Calculated properties

Calculations on one Na adatom on free-standing monolayer 1H-MoS2 with one Mo replaced by Re with r2SCAN+rVV10 (remark: not checked against measurements) yield an energy barrier for passing through the monolayer from the landing site of 7.26 eV.
With r2SCAN+rVV10//rev-vdW-DF2, we obtain for the reaction Ru(OH)* + H* → Ru* + H2O* on Al-terminated RuAl(100) (remark: this method puts whole depositions too far uphill) a reaction energy with each species adsorbed separately of 0.31 eV.
Calculations on the electron-impact fragmentation of CH2Br gas into the cation CH2⁺ and the atomic anion Br⁻ with r2SCAN-D4//ωB97X-D3(BJ) (remark: not checked against measurements) yield a 0 K thermochemical threshold energy of 10.67 eV.
Calculations on the elementary step CH3N* + * → CH2N* + H* on Al3Ta(110) with Al termination with rev-vdW-DF2 (remark: this method missed its lab check) yield a forward activation barrier from the adsorbed reactant of 1.27 eV.
With ωB97X-D3(BJ), we obtain for the pre-reaction complex of the gas-phase oxidative addition Ni(PF3)3 + H2O → NiH(OH)(PF3)3 (singlet state) an entropy relative to the separated reactants at 298 K and 1 bar of -131.2 J/(mol K) and a sum of Hirshfeld atomic charges Σq over the fragment from reactant 1 of -0.20 e.
Calculations on the reaction Ru(cymene)(chd)* + O* → Ru(cyclo[C(CH(CH2)(CH3))CHCHC(CH3)CHCH])(chd)* + OH* on Ru(10-15) precovered with 5.9 O per nm² (1.69 nm² cell, chd: 1,3-cyclohexadiene, cymene: p-cymene) with harmonic transition-state theory on optB88-vdW//rev-vdW-DF2 (remark: the same calculation in rev-vdW-DF2 missed its lab check on clean surfaces' barriers; the layer rearranges into a higher form than its reference, and a lower one may exist; an adsorbed state may be short-lived; it may split as it lands; the search may have missed a lower arrangement of the layer; may be too fast, as any rise to the separated fragments isn't counted) yield a lg(kf/s⁻¹) at 200 °C, site-normalised, unit coverages of -1.2, a lg(kf/s⁻¹) at 300 °C, site-normalised, unit coverages of 1.1 and a lg(kf/s⁻¹) at 400 °C, site-normalised, unit coverages of 2.8.
Calculations on gaseous IF7 (name: iodine heptafluoride) with ωB97X-D3(BJ) yield a ZPE correction of 0.502 eV, a lowest vibrational frequency in the harmonic approximation of 29 cm-1 and a highest normal-mode frequency (harmonic) of 769 cm-1.
With HSE06-D3(BJ)//r2SCAN+rVV10, we obtain for the reaction [C4H9S]* + Hf(NMe2)4 → NMe2* + [C4H9S]Hf(NMe2)3 (Hf(NMe2)4 = tetrakis(dimethylamido)hafnium) at a full inhibitor layer of butanethiol (bound by BuSH → C4H9S* + H*; 0.7 per nm²) on dried amorphous SiO2, with strained, exposed Si and 1.4 free OH per nm² (1.45 nm² cell) (remark: not checked against measurements; one patch of a glass that a learned potential made; the separated products may be too high; the slab has a lower form) a net reaction energy with reactants and products at infinite separation of -0.21 eV.
With HSE06 on r2SCAN+rVV10 geometries, we obtain for monoclinic (P21/c) Hf0.5Zr0.5O2 with Y on 6.25% of the cation sites, compensating vacancies on 1.56% of the O sites and uncompensated vacancies on 3.12% of the O sites (stress-free, one quasi-random Hf15Zr15Y2O61 cell) (remark: not checked against measurements; a structure wasn't relaxed in its final electronic state; an electronic state is unsure) a computed VBM–CBM gap (counting any defect levels) of 1.36 eV.
With PBE0-D3(BJ)//ωB97X-D3(BJ), we obtain for the gas-phase ion-pair formation e⁻ + HfF(NMe2) → HfF⁺ + NMe2⁻ + e⁻ (remark: not checked against measurements) a 0 K thermochemical threshold energy of 10.54 eV.
Calculations on the etch step (*Si)SiCl3 + *Si-Cl → *Si-*Si + SiCl4(g), where the two that stay were already bonded before the step (SiCl4 leaving, with a neighbour's Cl; once the site has reacted with 2 HCl) on Si(111) with one Cl on each top Si atom (1.15 nm² surface cell) with rev-vdW-DF2//r2SCAN+rVV10 (remark: r2SCAN+rVV10 missed its lab check on desorption; a better way to the gas may need less; includes the strain of a crowded layer) yield an E_des of the gaseous product of 0.56 eV.
Calculations on an ordered monolayer of the phosphonic acid C12H27O3P (R-PO(OH)2 → RPO3H* + H*, R = dodecyl, H* on a surface anion) on bare monoclinic HfO2(001) (2.53 molecules per nm², 2 per cell) with rev-vdW-DF2 (remark: protons moved, so the layer isn't quite the equation's product; includes a rearrangement of the surface) yield a number of tail bonds in the gauche conformation of 0 per cell, a mean number of adsorbate–substrate bonds of 4 per molecule and a mean O_ads–Hf_surf bond length of 2.25 Å.